Calculated properties

bilayer of α-In2Se3-type Al2Te3 (fourfold side up) on α-In2Se3-type Al2Te3 (fourfold side down) sliding from AbBcA BcAaB to AbBcA CaBbC stacking, stacking sequence read from the bottom up, capital letters denote anions by optB86b-vdW (remark: not checked against measurements; sensitive to the choice of valence shells) => interlayer binding energy (in AbBcA BcAaB stacking) 20.35 meV/Å², peak interlayer shear stress (out of AbBcA BcAaB stacking) 388 MPa
a bilayer of H-WSeTe (Se-W-Te from the bottom) on H-WSeTe (Te-W-Se from the bottom) sliding from AbA BaB to AbA CbC stacking, sites lettered from the bottom, anions in capitals by optB86b-vdW (remark: not checked against measurements; sensitive to the choice of valence shells) => interlayer binding energy (in AbA BaB stacking) 24.93 meV/Å², sliding barrier (out of AbA BaB stacking) 23.11 meV per unit cell, sliding barrier per area (out of AbA BaB stacking) 2.294 meV/Å², sliding barrier (out of AbA CbC stacking) 9.06 meV per unit cell, peak interlayer shear stress (out of AbA BaB stacking) 499 MPa
parallel bilayer of H-WTe2 on PtS2 sliding from AbC AbA to AbC BcB stacking, stacking sequence read from the bottom up, capital letters denote anions, lattice-matched by strain by DFT-LDA (remark: not checked against measurements; the LDA lacks long-range dispersion) => interlayer binding energy (in AbC BcB stacking) 14.48 meV/Å²
5-layer stack of MoS2 in AbA CaC AbA CaC AcA stacking, stacking sequence read from the bottom up, capital letters denote anions by rev-vdW-DF2 (remark: not checked against measurements; this method probably binds layers somewhat too strongly) => interlayer binding energy (per interface) 22.68 meV/Å²
3-layer stack of BN in Ab Bc Ca stacking, stacking sequence read from the bottom up, capital letters denote anions by rev-vdW-DF2 (remark: not checked against measurements; this method probably binds layers somewhat too strongly) => interlayer binding energy (per interface) 20.81 meV/Å²
ZrSSe-on-PtSe2 bilayer, with the ZrSSe layer ordered S-Zr-Se upward, going from AbC AcB to AbC BaC stacking by sliding, stacking sequence read from the bottom up, capital letters denote anions, lattice-matched by strain by rev-vdW-DF2 (remark: not checked against measurements; sensitive to the choice of valence shells) => interlayer binding energy (in AbC BaC stacking) 19.02 meV/Å², sliding barrier (out of AbC BaC stacking) 22.81 meV per unit cell, sliding barrier per area (out of AbC BaC stacking) 1.910 meV/Å², sliding barrier (out of AbC AcB stacking) 6.53 meV per unit cell, peak interlayer shear stress (out of AbC BaC stacking) 370 MPa
5-layer stack of InSe in AbbA BccB AbbA CaaC AbbA stacking, stacking sequence read from the bottom up, capital letters denote anions by optB86b-vdW (remark: not checked against measurements; sensitive to the choice of valence shells) => interlayer binding energy (per interface) 18.84 meV/Å²
bilayer of GaSe-type GaInS2 (S-In-Ga-S from the bottom) on PtSe2 sliding from AbC AbbA to AbC BccB stacking, stacking sequence read from the bottom up, capital letters denote anions, lattice-matched by strain by optB86b-vdW (remark: not checked against measurements; sensitive to the choice of valence shells) => interlayer binding energy (in AbC AbbA stacking) 20.57 meV/Å², sliding barrier (out of AbC AbbA stacking) 19.70 meV per unit cell, sliding barrier per area (out of AbC AbbA stacking) 1.647 meV/Å², sliding barrier (out of AbC BccB stacking) 14.54 meV per unit cell, peak interlayer shear stress (out of AbC AbbA stacking) 396 MPa